Calculated properties

r²SCAN+rVV10 gives a surface Cu atom (bonded to H and 8 Cu; level with the adsorbate-free surface's top heavy atom; one of 3 alike) beside reacted HCl (split into Cl (on Cu) and H (on Cu)) on bare Cu(100) (coverage 0.99 per nm²) (remark: other products may be lower) a bond length Cu-H of 1.90 Å, a shortest bond length Cu-Cu of 2.47 Å and a longest bond length Cu-Cu of 2.54 Å.